{"compound": "HfC", "space_group": "P63/mmc", "method": "r2SCAN", "net magnetization [μB per atom]": 0.00}
{"compound": "Ca3Y2Te2SeS2", "space_group": "R3m", "method": "r2SCAN", "net magnetization [μB per atom]": 0.00}
{"compound": "SrScCrO4", "space_group": "Pnma", "method": "r2SCAN", "remark": "the magnetic order is undecided", "net magnetization [μB per atom]": 0.43}
{"compound": "Sc4TaV3Ir8Sb8", "space_group": "P-4, tetragonal", "method": "r2SCAN", "net magnetization [μB per atom]": 0.00}
{"compound": "MgAl3NOF12", "space_group": "P1, triclinic", "method": "r2SCAN+rVV10", "net magnetization [μB per atom]": 0.00}
{"compound": "Hf4Ru3CuSb4", "space_group": "P-43m, cubic", "method": "r2SCAN", "net magnetization [μB per atom]": 0.00}
{"compound": "Cu3Ta7O19", "space_group": "P21/m, monoclinic", "method": "r2SCAN+U", "net magnetization [μB per atom]": 0.00}
{"compound": "Fe4B6O13", "space_group": "Cm", "method": "r2SCAN+U", "remark": "the magnetic order is undecided", "net magnetization [μB per atom]": 0.00}
{"compound": "phosphorus oxynitride (PON)", "space_group": "P41, tetragonal", "method": "r2SCAN", "net magnetization [μB per atom]": 0.00}
{"compound": "Cs4Cu2BiP", "space_group": "Amm2, orthorhombic", "method": "r2SCAN", "net magnetization [μB per atom]": 0.00}
{"compound": "WC-type niobium nitride", "method": "r2SCAN", "net magnetization [μB per atom]": 0.00}
{"compound": "Co5Pt", "space_group": "P-62m, hexagonal", "method": "r2SCAN", "net magnetization [μB per atom]": 1.59}